When Ti2MoN3 in Immm is calculated with MACE-MPA-0 (machine-learned potential), the V/N is 9.7 Å3/atom.